Calculations on the Ba_Gd defect in pyrochlore gadolinium titanate (sublattice concentration 1/8) with PBEsol yield a cell spin magnetic moment of 48 Bohr magnetons and a maximum atom-resolved spin moment of 6.820 Bohr magnetons.
With OFR2, we obtain for the Re_Ta defect in trirutile zinc tantalate (sublattice concentration 1/8) a cell spin magnetic moment of 1.999 Bohr magnetons and a maximum atom-resolved spin moment of 1.496 Bohr magnetons.
With HSE06, we obtain for the Sr_Cs defect in CsKPdH4 (space group I-4m2, tetragonal) (sublattice concentration 1/4) (remark: doubtful) a cell spin magnetic moment of 0.250 Bohr magnetons and a maximum atom-resolved spin moment of 0.014 Bohr magnetons.
With r²SCAN+rVV10, we obtain for the neutral Br_i defect in vanadium(II) bromide (space group P-3m1, trigonal) (27 atoms/cell) (remark: not the ground state) a cell spin magnetic moment of 26 Bohr magnetons and a maximum atom-resolved spin moment of 2.711 Bohr magnetons.
Calculations on the P_S defect (site 4 of 6) in cadmium sulphide (space group Cm, monoclinic) (sublattice concentration 1/24) with r2SCAN (remark: doubtful: the moment doesn't fit the electron count, so bands are partly filled on this k-mesh) yield a cell spin magnetic moment of 0.778 Bohr magnetons and a maximum atom-resolved spin moment of 0.296 Bohr magnetons.
Calculations on the neutral V_Ba defect (10-fold site) in Ba2MnS3 (space group Pnma, orthorhombic) (48 atoms/cell) with PBEsol (remark: not the ground state) yield a cell spin magnetic moment of 38 Bohr magnetons and a maximum atom-resolved spin moment of 3.993 Bohr magnetons.
Calculations on the Pb_Bi defect in rhombohedral Ba2BiTaO6 (sublattice concentration 1/4) with r2SCAN (remark: doubtful) yield a cell spin magnetic moment of 0.407 Bohr magnetons and a maximum atom-resolved spin moment of 0.108 Bohr magnetons.
With HSE12, we obtain for the neutral V_P defect in UPS (space group P4/nmm, tetragonal) (24 atoms/cell) (remark: doubtful) a cell spin magnetic moment of 20.09 Bohr magnetons.
Calculations on the neutral Vac_O defect (site 4 of 4) in ZnV2O4 (space group R3m, rhombohedral) (28 atoms/cell) with GAM yield a cell spin magnetic moment of 16 Bohr magnetons and a maximum atom-resolved spin moment of 2.130 Bohr magnetons.
With LDA, we obtain for the S_Br defect in Ba2F2BrI (space group P4mm, tetragonal) (sublattice concentration 1/4) a cell spin magnetic moment of 1 Bohr magnetons.
Calculations on a neutral H vacancy in Ba4N2HBr (space group R-3m) (32-atom cell) with PBEsol yield a cell spin magnetic moment of 1 Bohr magnetons and a maximum atom-resolved spin moment of 0.036 Bohr magnetons.
Calculations on the Ni_Li defect in a sheet of LiH2N (with 25% nickel) with v2-sregTM yield a cell spin magnetic moment of 1 Bohr magnetons and a maximum atom-resolved spin moment of 0.942 Bohr magnetons.